Compound & Symmetry & Theory & Result \\
\hline
CuPd4Ni & P4/mmm & DFT-r2SCAN & hyperbolic bandwidth 0.00 eV; interband ε2 averaged over 800–2500 nm 46 \\
KRb2HTe & P4/mmm & r²SCAN+rVV10 & electron density-of-states effective mass 0.45 m0; effective density of states for electrons at T = 300 K 7.7e+18 cm⁻³; energy offset of the second conduction band from the first 0.49 eV; effective mass (holes) 1.0 m0; m*_DOS,h 1.4 m0; effective DOS Nv (T = 300 K) 4.1e+19 cm⁻³ \\